Computed values

Calculations on cubic cesium lead bromide with HSE06@PBE yield a theoretical E$_g$^dir of 1.950 eV.
With r2SCAN, we obtain for stannite CuZn$_2$GaS$_4$ (remark: without LO-TO splitting) a highest-frequency Γ mode without LO–TO splitting of 354 cm-1.
Calculations on CsB2C6 [Amm2] (-1.6% uniaxial strain along [010]) with PET-OMat-S (machine-learned potential) yield a strain energy of 4.726 meV/atom and a σ$_{uniaxial}$ (tensile > 0) of -5.881 GPa.
Calculations on ordered Hf$_{0.5}$Ti$_{0.5}$O$_2$ [No. 119] (-1.2% biaxial strain in the (001) plane) with PBEsol (remark: without LO-TO splitting) yield a highest-frequency Γ mode without LO–TO splitting of 710 cm-1.
With PET-OMat-S (machine-learned potential), we obtain for MoGe$_2$C$_3$ [No. 186] (remark: without LO-TO splitting) a highest-frequency Γ mode without LO–TO splitting of 673 cm-1.
With PET-MAD-S 1.6 (machine-learned potential), we obtain for ThGeTe [No. 139] (remark: without LO-TO splitting) a highest-frequency Γ mode without LO–TO splitting of 187 cm-1.
Calculations on Ag2CoAl [P4/mmm] (at 2 GPa) with PET-OMAD-S (machine-learned potential) yield an atomic volume of 14.0 Å^3/atom.
With PBE, we obtain for ordered Cs$_{0.5}$Na$_{0.5}$Au [No. 123] a K$_0$ of 17 GPa.
With PBE, we obtain for 6H-zinc selenide [No. 186] (started as P63mc) a theoretical E$_g$^dir of 1.179 eV. When ZnSe (F-43m) is measured, the band gap is 2.7 eV (bulk).
Calculations on TaWC$_2$ [No. 156] with PBE yield an atomic volume of 13.5 Å^3/atom.
Calculations on a 2D sheet of As$_2$SeS$_2$ with BLYP yield an IP of 5.32 eV.
With PBE, we obtain for NbTi$_3$C$_4$ [No. 166] (+1% biaxial strain in the (0001) plane) an electronic density of states near the Fermi level (within about 0.2 eV) of 0.243 states/eV per atom.
With LAK, we obtain for TaSiC2 [P63mc] (on the lattice of TiSiC2) an electronic density of states near the Fermi level (within about 0.2 eV) of 0.274 states/eV per atom.
Calculations on Sr$_2$PtTeO$_6$ [No. 87] (+1.5% biaxial strain in the (100) plane, other dimensions held) with PBE yield a mean nearest-neighbor separation of 2.207 Å, a minimum first-shell coordination distance d$_{min}$ of Pt of 2.080 Å and a d$_{max}$ from Pt to its first coordination shell of 2.121 Å.
Calculations on TaNbMo$_2$Co$_{12}$ [No. 187] (+1% biaxial strain in the (0001) plane, other dimensions held) with PBE yield a magnetic moment per atom of 0.28 Bohr magnetons per atom.
Calculations on KNa$_5$NiO$_4$ [No. 9] with PBE+U yield a magnetic moment per atom of 0.18 Bohr magnetons per atom.